Relaxed structures from a DFT study of the gas-phase ligand exchange RhCl(PF3)2 + SiH2I2 → RhI(PF3)2 + SiH2ClI

They can include metastable forms and fragments. Learned potentials proposed many of the starting structures.

The products' complex (1 Cl, 6 F, 2 H, 2 I, 2 P, 1 Rh and 1 Si atoms, singlet), relaxed in ωB97X-D3(BJ):
15
pbc="F F F"
Rh -0.693 0.131 0.493
Cl 2.596 -0.311 2.011
F -0.741 -2.847 -0.568
P 0.172 -1.837 0.192
F 0.538 -2.716 1.411
F 1.461 -1.997 -0.65
F -1.007 1.777 -2.369
P -1.291 0.427 -1.68
F -2.79 0.248 -2.04
F -0.661 -0.522 -2.744
I 2.157 1.98 -0.705
Si 1.208 1.05 1.326
H 1.151 2.117 2.332
H -0.276 0.091 2.047
I -1.823 2.41 0.946

The reactants' complex (1 Cl, 6 F, 2 H, 2 I, 2 P, 1 Rh and 1 Si atoms, singlet), relaxed in ωB97X-D3(BJ):
15
pbc="F F F"
Rh -0.397 0.007 -0.121
Cl 0.954 1.725 0.711
F -1.674 2.736 -1.111
P -1.924 1.496 -0.215
F -2.317 2.214 1.101
F -3.354 1.126 -0.72
F -1.127 -2.948 -1.079
P -1.684 -1.499 -0.891
F -2.312 -1.315 -2.305
F -2.99 -1.859 -0.12
I 5.254 -1.45 1.261
Si 3.309 -0.012 1.013
H 3.66 0.993 0.006
H 2.927 0.41 2.364
I 1.674 -1.624 0.107
